Th2CoC(010) (Cmcm, no. 63) was studied in RPBE, where its adsorption energy of whole N2 in RPBE equals -0.73 eV.

K2BaNb2O7 (I4/mmm, no. 139) was studied in r²SCAN, where its density equals 4.81 g/cm³ and its cohesive energy equals 5.90 eV/atom.

Within the study of a defect (r2SCAN+rVV10, along one configuration coordinate), a C-on-P substitution in AgP15 (P-1, no. 2) is found to have a width of the defect's emission band at half its height, at 300 K of 0.23 eV and a defect's Huang-Rhys factor of 4.7.

Within HSE06+D3, RbBiZnTe3 (Cmcm, no. 63) is found to have a magnetic moment of 0.00 μB per atom.

Within r²SCAN, the (110) surface of GdCo2Ni2B (Cmm2) is found to have a surface energy of 2.06 J/m².

SrCeN2 (R-3m, no. 166) was studied in r²SCAN, where its magnetic moment equals 0.00 μB per atom.

Within r2SCAN+rVV10, Hg5TeS4 (I-4m2, no. 119) is found to have a density of 7.66 g/cm³, an energy above competing phases of 51 meV/atom, a cohesive energy of 2.03 eV/atom and a states at Fermi level of 0.01 per eV per atom.

La2SbO2(103) (I4/mmm, no. 139) was studied in r²SCAN (remark: perhaps lowered by a distortion), where its surface energy equals 0.68 J/m².

Rb2Zr3Te6 (C2/m) was studied in r2SCAN+rVV10, where its volume equals 34.6 Å³ per atom.

Within RPBE, Mg3ZnN(100) (Pm-3m, no. 221) is found to have an adsorption energy of C by RPBE of 2.83 eV.

Mo5Ge3 (I4/mcm, no. 140) was studied in r²SCAN, where its magnetic moment equals 0.00 μB per atom.

Within HSE, Mg6SnO8 (Fm-3m, no. 225) is found to have a calculated least direct gap of 5.57 eV and a calculated band gap with spin-orbit coupling of 5.57 eV.